Calculated properties

- crystalline V3TaC4/a-ZrO2 interface, with 2 O/nm² at the interface: r2SCAN with HSE06 band edges (remark: a learned potential made the glass; doubtful) hole barrier 3.099 eV